DFT results

Ru (P63/mmc), C-H pair (interstitial C and interstitial H), 96-site supercell, 2.74 Å apart, sharing 2 host neighbours, C beside 6 Ru, H beside 6 Ru by PBEsol on rescaled r²SCAN geometries (remark: not checked against measurements) -> binding energy of the complex (positive if association is favoured) -0.059 eV
Mo (Im-3m), Cl-O pair (Cl on Mo's site and interstitial O), 108-site supercell, pair distance 2.71 Å, no shared host neighbors, O coordinated to 5 Mo by PBEsol on rescaled r²SCAN geometries (remark: not checked against measurements; the interaction reaches far, so further shells and periodic images may matter) -> binding energy of the complex (positive if association is favoured) 1.317 eV